Task: estimate the DFT (r2SCAN) result for Ag1 Al6 Au12 (R-3).
Answer: volume-normalized absorption cross section of a small nanosphere in water (400–700 nm) 17 μm²/μm³ and volume-normalized absorption cross section of a small nanosphere in water (700–1350 nm) 2.9 μm²/μm³

Q: What does DFT (r2SCAN) give for lanthanum(III) selenite (Pnma)?
A: The shear modulus of elasticity is 26.5 GPa, the elastic modulus is 69.6 GPa, the lateral contraction ratio ν is 0.31, the ρ is 5.07 g cm⁻³, the bulk modulus is 61.1 GPa and the universal elastic anisotropy (A_U) is 0.95.

Task: estimate the DFT (r2SCAN) result for half-Heusler GdPtSb.
Answer: shear modulus of elasticity 48.6 GPa, elastic modulus 126 GPa, lateral contraction ratio ν 0.30, ρ 10.8 g cm⁻³, bulk modulus 105 GPa and universal elastic anisotropy (A_U) 0.02

Task: estimate the DFT (r2SCAN) result for B2 La2 Rh5 Sn1 (P4/mbm).
Answer: product of resistivity and electron mean free path along the least favourable axis 34.9 ×10⁻¹⁶ Ω m²

Task: estimate the r2SCAN with spin–orbit coupling result for As2 Be1 Ge1 Na2 (P3m1).
Answer: valence-band spin splitting Δ_v 0.00 meV, conduction-electron spin splitting 0.00 meV and conduction-band spin-splitting coefficient α 0.06 eV Å

Q: What does DFT (r2SCAN) give for Cu1 Ga6 Ni1 (Cmmm)?
A: The theoretical band gap E_g is 0.00 eV.

Q: What does DFT (r2SCAN) give for Ga8 Ir1 Y2 (P4/mmm)?
A: The average Bader volume of Y is 15.1 Å³, the average Bader volume of Ir is 22.6 Å³ and the average Bader volume of Ga is 18.8 Å³.

Q: What does DFT (r2SCAN) give for Ga4 Nb1 Ni5 (P4/mmm)?
A: The formation energy per atom is -0.34 eV/atom.

Task: estimate the DFT (r2SCAN) result for Nb4 Rh1 S8 (P6₃/mmc).
Answer: CIELAB lightness L* 65, CIELAB a* 1, b* -6 and C*_ab 6

Q: What does DFT (r2SCAN) give for Fe3 Pd2 Rh1 (Cmmm)?
A: The Fe 3d partial density of states at the Fermi level per eV per Fe atom is 1.05, the Rh 4d partial density of states at the Fermi level per eV per Rh atom is 0.34 and the Pd 4d partial density of states at the Fermi level per eV per Pd atom is 0.21.

Task: estimate the r2SCAN shifted to the HSE06 gap result for F7 Pa1 Rb2 (C2/c).
Answer: long-wavelength limit of the optical refractive index n_∞ 1.55, ε_∞ 2.41, index of refraction n for 589 nm light 1.56, long-wavelength birefringence 0.037, 589 nm birefringence 0.039 and Abbe's number 58

Task: estimate the DFT (r2SCAN) result for As2 Ce2 O2 V1 Zn1 (P-4m2).
Answer: vanadium electric field gradient (V_zz) 0.38 ×10²¹ V/m², vanadium electric field gradient (EFG) asymmetry parameter 0.00, V NQCC (absolute value) 0.484 MHz, highest nuclear quadrupole resonance frequency of vanadium 0.104 MHz, zinc electric field gradient (V_zz) 2.53 ×10²¹ V/m² and zinc electric field gradient (EFG) asymmetry parameter 0.00